First-principles data

crystal; case; method; remark; ΔE_f at the electrode Fermi energy (reference states: dhcp-La, hcp-Hf) [eV]
La at Hf's lattice site in an m-HfO2(010) stack between TiN(001) electrodes, excess O 3.7 nm⁻²; site in the monoclinic-phase HfO2 film with 7 O bonds, 8.4 Å from the electrode's outermost plane at interface 1, 9.4×10¹³ cm⁻²; HSE06; "one site in one model; a hybrid's energy for a metal is a doubtful reference; not checked against measurements"; 1.38